Computed values

* sinoite (Si₂ON₂), silver substitutional on silicon (AgSi): r2SCAN (remark: the spin is unsure) local magnetic moment on the Ag atom in charge state 0, within its PAW sphere 0.15 μB, local magnetic moment on the Ag atom in charge state -2, within its PAW sphere 0.40 μB
* zinc indium gallium oxide (ZnInGaO₄) [R3m], silver substitutional on indium (AgIn): r2SCAN (remark: the spin is unsure) local magnetic moment on the Ag atom in charge state 0, within its PAW sphere 0.72 μB, local magnetic moment on the Ag atom in charge state -1, within its PAW sphere 0.46 μB
* wurtzite AlN, silver interstitial (Agᵢ): r2SCAN (remark: the spin is unsure; a lower state may be missing; this charge state isn't settled) local magnetic moment on the Ag atom in charge state +2, within its PAW sphere 0.14 μB
* 4H-SiC [P6₃mc], silver substitutional on carbon (AgC), at the 2b Wyckoff position with 4 Si nearest neighbours, average distance 1.88 Å: r2SCAN (remark: the spin is unsure; this charge state isn't settled) local magnetic moment on the Ag atom in charge state +2, within its PAW sphere 0.12 μB